formula  symmetry  case  method  result
Cu$_2$ZnSiO$_4$  I$\bar{4}$  -  DFT (PBEsol)  wavenumber of the lowest-lying optical phonon at the Brillouin zone centre (negative if imaginary) -104.5 cm^-1
In$_4$Ga$_2$As$_3$Sb$_3$  P3m1  ε_[1$\bar{1}$00] = -1%, uniaxial  PET-OMat-S (machine-learned potential)  wavenumber of the lowest-lying optical phonon at the Brillouin zone centre (negative if imaginary) 23.47 cm^-1
SrNiLiGa  R3m  -  DFT (PBEsol)  wavenumber of the lowest-lying optical phonon at the Brillouin zone centre (negative if imaginary) 79.75 cm^-1
MgCdZn$_3$S$_5$  R3m  -1% biaxial strain parallel to (0001)  r2SCAN meta-GGA  wavenumber of the lowest-lying optical phonon at the Brillouin zone centre (negative if imaginary) 33.82 cm^-1; mean clamped-ion dielectric constant 5.081; mean long-wavelength refractive index 2.254; signed birefringence (n$_ε$ − n$_ω$) 0.007
BaCa$_2$S$_3$  P$\bar{3}$m1  -  DFT (PBEsol)  wavenumber of the lowest-lying optical phonon at the Brillouin zone centre (negative if imaginary) 86.93 cm^-1; mean clamped-ion dielectric constant 5.284; mean long-wavelength refractive index 2.299; signed birefringence (n$_ε$ − n$_ω$) 0.024
In4SSe  C2/m  +2% biaxial strain in the (001) plane, other dimensions held  r2SCAN meta-GGA  wavenumber of the lowest-lying optical phonon at the Brillouin zone centre (negative if imaginary) 37.96 cm^-1
ScHfIrAg  F$\bar{4}$3m  -  MACE-MPA-0 (machine-learned potential)  wavenumber of the lowest-lying optical phonon at the Brillouin zone centre (negative if imaginary) 56.14 cm^-1
CsKCd2SPo2  Cm  +2.4% biaxial strain in the (001) plane  HSE06 hybrid DFT  wavenumber of the lowest-lying optical phonon at the Brillouin zone centre (negative if imaginary) 38.98 cm^-1
CsRbIn2I6  Cm  -  PET-OMAD-S+D3(BJ) (machine-learned potential)  wavenumber of the lowest-lying optical phonon at the Brillouin zone centre (negative if imaginary) 20.30 cm^-1
Zr$_2$PtS$_4$Se$_2$  P3m1  -  rVV10  wavenumber of the lowest-lying optical phonon at the Brillouin zone centre (negative if imaginary) 23.75 cm^-1
BaSb$_2$O$_4$  R$\bar{3}$m  -  SevenNet-0+D3(BJ) (machine-learned potential)  wavenumber of the lowest-lying optical phonon at the Brillouin zone centre (negative if imaginary) 51.72 cm^-1
Cu$_3$NCl$_2$I  Pm  -  r2SCAN meta-GGA  wavenumber of the lowest-lying optical phonon at the Brillouin zone centre (negative if imaginary) -71.10 cm^-1
SrCaRh$_4$Sn$_4$  Cmmm  -  PET-OMAD-S (machine-learned potential)  wavenumber of the lowest-lying optical phonon at the Brillouin zone centre (negative if imaginary) 27.40 cm^-1
CaSc$_2$ZrO$_6$  R3  +3.6% shear, axes [11$\bar{2}$0] and [0001]  r2SCAN meta-GGA  wavenumber of the lowest-lying optical phonon at the Brillouin zone centre (negative if imaginary) 173.7 cm^-1; mean clamped-ion dielectric constant 4.174; mean long-wavelength refractive index 2.043
ZnTe  P6$_3$mc  at p = 1 GPa  r2SCAN meta-GGA  wavenumber of the lowest-lying optical phonon at the Brillouin zone centre (negative if imaginary) 26.77 cm^-1
GaPS2Se2  C2, no. 5  -  r2SCAN meta-GGA  wavenumber of the lowest-lying optical phonon at the Brillouin zone centre (negative if imaginary) 61.27 cm^-1; average lattice thermal conductivity at 300 K 4.553 W m-1 K-1; Tr(κ$_L$)/3 at 300 K with zero isotopic mass variance 4.665 W m-1 K-1